Simulation summary

YCCl (C2/m, #12), scheme: MBD-FI, parts: layers; PBE+MBD-FI; PBE+MBD-FI volume per atom: 19.17 Å³/atom; exfoliation energy per unit area at the PBE+MBD-FI level: 13.1 meV Å⁻²